Computed values

According to PBEsol+D3(BJ), the (001) surface plane of lithium uranium nitride (LiUN2) (space group I4_1/amd) (11.0 Å film) has a work function of 1.84 eV.
According to r2SCAN+rVV10, Si substituting for Bi (6-fold site) in BiNbO4 (space group P-1) (1 in 4) has a net spin moment of the cell of 1 μB and a largest spin moment on one atom of 0.149 μB.
At the r2SCAN meta-GGA level, a neutral O vacancy (site 7 of 8) in HfTa2TiO8 (space group Cm) (36-atom cell) (remark: doubtful: the average over energy may be far from the value at the Fermi level itself, and can even change the other way) shows a density of states within about 0.4 eV of the Fermi level of 0.239 states/eV per atom.
At the HSE06 hybrid DFT level, the (100) surface plane of barium manganese iron arsenide (BaMnFeAs2) (space group I-4m2) (5.9 Å film) (remark: doubtful: it includes the strain energy of another functional's geometry) shows a surface energy of 0.99 J/m².
At the HSE06 hybrid DFT level, a film, in (100) orientation, of Pt-Ni-Cu compound Pt4NiCu5 (about 13 Å thick (on the ordered crystal's own axes), with Ru for the outermost Cu) shows a density of states within about 0.2 eV of the Fermi level of 0.323 states/eV per atom, a spin polarisation near the Fermi level of -23.52 % and a largest spin moment on one atom of 2.564 μB.
According to DFT-LDA, a neutral P interstitial in InGa5Al2P8 (space group Pm) (32-atom cell, from the pure elements) (remark: doubtful: it includes the strain energy of another functional's geometry) has a defect formation energy of 3.11 eV.
At the AM05 level, a neutral La vacancy (next to 12 Al, 1 La and 3 Sr) in SrLa3Al8 (space group Cm) (36-atom cell) shows a density of states within about 0.4 eV of the Fermi level of 0.561 states/eV per atom.
According to r2SCAN+rVV10, the point defect Sn_Al in indium aluminum telluride (InAlTe3) (space group R3m) (1 in 7) has a substitution energy of 0.14 eV.
According to r2SCAN+SOC, Te substituting for S (next to 2 Sn and 1 Zr) in ZrTiSn2S8 (space group P2/m) (1 in 16) (remark: doubtful: it includes the strain energy of another functional's geometry) has a substitution energy of 0.91 eV.
According to r2SCAN meta-GGA, the Zr-Mn compound Zr4Mn (space group I4/m) has a calculated band gap of 0.00 eV.
According to DFT (PBEsol), SrBeSbH (space group P3m1) has a volume of 18.4 Å³ per atom.
According to PBEsol+DMFT, La2Cr2CSi2 (space group I4/mmm) has a largest lasting moment of a d shell in the paramagnet of 0.529 μB, a largest instantaneous moment of a d shell of 1.966 μB and a mass enhancement of the quasiparticles of 1.339.
According to r2SCAN meta-GGA, the point defect Lu_Ba (8-fold site) in beta-barium orthotitanate (1 in 8) has a calculated widest gap near the Fermi level of 2.692 eV and a calculated gap between filled and empty levels of 0.704 eV.
At the r2SCAN+SOC level, the point defect Pb_Ag (next to 10 Ag and 2 Sn) in Ag-Sn compound Ag5Sn (space group R32) (1 in 20) shows a density of states within about 0.4 eV of the Fermi level of 0.268 states/eV per atom.
According to DFT (PBEsol), the point defect Bi_Sb (site 1 of 2) in Sr8Sb5Te (space group I-4) (1 in 10) has a density of states within about 0.4 eV of the Fermi level of 0.533 states/eV per atom.
According to r2SCAN+D3(BJ), Bi substituting for Te (site 1 of 3) in a sheet of Pt4S2Se3Te3 (1 in 6) has a substitution energy of 0.21 eV.
According to SevenNet-l3i5 (machine-learned potential), NaAcPb2Se3S (space group Imm2) has a highest zone-centre vibration of the computed cell of 162.2 cm⁻¹ and an energy of mixing from NaAcPb2S4 and NaAcPb2Se4 in the I-4m2 structure of -0.908 meV/atom.
According to HSE06 hybrid DFT, the (110) surface plane of Fe-Pd compound Fe3Pd5 (space group P4/mmm) (3.8 Å film) has a work function of 4.60 eV.
At the r2SCAN+D3(BJ)-ATM level, the AgBSe2(110) surface (space group I-42d) (4.0 Å film) shows a surface energy of 0.27 J/m².
According to GAM, the (100) surface of Hf2Zr2CN (space group Cmmm) (3.8 Å film) has a work function of 3.62 eV.
At the r2SCAN+SOC level, the neutral point defect V_Mo (next to 8 Mo) in Nb-Mo compound NbMo3 (space group P4/mmm) (32-atom cell, Nb-rich) shows a defect formation energy of 4.28 eV.
At the SG4 level, ZrRhPdAu (space group Pmmm) shows a density of states within about 0.4 eV of the Fermi level of 0.344 states/eV per atom.
According to r2SCAN meta-GGA, a neutral Cu vacancy (next to 4 Ag and 8 Cu) in Ag2Cu3 (space group P42/m) (30-atom cell, Ag-rich) has a defect formation energy of 1.02 eV.
According to r2SCAN+SOC, the Pd-Au compound Pd5Au7 (space group C2/m) has a density of states within about 0.4 eV of the Fermi level of 0.584 states/eV per atom.
According to HSEsol, a film, in (100) orientation, of calcium tin selenide (CaSn4Se6) (about 9 Å thick (on the ordered crystal's own axes)) has a calculated band gap of 0.00 eV.
At the r2SCAN+D3(BJ)-ATM+SOC level, the (10-10) surface plane of lanthanum gallium antimonide (La6GaSb2) (space group P-62m) (14.7 Å film) shows a density of states within about 0.2 eV of the Fermi level of 1.351 states/eV per atom.
According to r2SCAN meta-GGA, Sb substituting for Ga in zinc-blende GaN (space group F-43m) (1 in 16) has a lattice constant a of 4.551 Å, a mean distance from the doped site to its 4 nearest neighbours of 2.209 Å and a change in volume per atom of 3.616 %.
According to HSE06 hybrid DFT, the point defect Hf_Bi in tetragonal zircon bismuth vanadate (space group I4_1/amd) (1 in 6) has a calculated widest gap near the Fermi level of 2.634 eV, a calculated gap between filled and empty levels of 0.452 eV, a net spin moment of the cell of 1 μB and a largest spin moment on one atom of 0.423 μB.
At the GAM level, the (010) surface plane of potassium lithium thorium sulfide (K2Li2ThS4) (space group C2/m) (6.2 Å film) shows a calculated smallest direct gap of 1.275 eV.
At the HSE06 hybrid DFT level, the point defect Al_Pd in MoSi2-type Ti2Pd (1 in 9) shows a density of states within about 0.4 eV of the Fermi level of 0.500 states/eV per atom.
According to DFT (PBEsol), the (010) surface plane of Ca-Mg-Au-Ga compound Ca2Mg3Au2Ga (space group Cm) (4.4 Å film) (remark: doubtful) has a density of states within about 0.2 eV of the Fermi level of 0.755 states/eV per atom.
According to DFT (PBEsol), a film, in (001) orientation, of Hf-Pd-Au compound Hf2Pd2Au (about 10 Å thick (on the ordered crystal's own axes), with Ag for the outermost Au) has a mean distance to the nearest neighbour of 2.696 Å, a height between the outermost atoms of 7.243 Å and a distance from a replaced site to the nearest atom of the rest of the film of 2.882 Å.